Calculated properties

Formula & Case & Theory & Remark & Transition level above valence band of amorphous InGaZn4O7 (+5/-1) [eV] \\
\hline
N on O's site near the interface of amorphous HfO2 on amorphous InGaZn4O7 & 1.9 Å into the amorphous InGaZn4O7 from interface 2, at a site bonded to 1 Ga + 1 In + 2 Zn & r²SCAN & one site in one model; the glass itself may hold the carrier; a nearby site is lower; a lower state of another sort isn't counted; includes a wider rearrangement of the stack; not converged with the cell's size; the same calculation in HSE06 missed its lab check & 0.87 \\